Within HSE06, S on Si's site next to interstitial O in diamond cubic Si (Fd-3m) (charge +1, spin 1/2, about C1 symmetry, nucleus: Si with 4 Si at 2.35 to 2.36 Å, 3.66 Å from the atom with the most spin) (remark: the isotropic part lacks core polarization) is found to have a ²⁹Si A-tensor principal component of least magnitude of -28.0 MHz, a ²⁹Si hyperfine parameter A_2 (principal values ordered by magnitude) of -29.9 MHz and a ²⁹Si A-tensor eigenvalue of greatest magnitude of -36.0 MHz.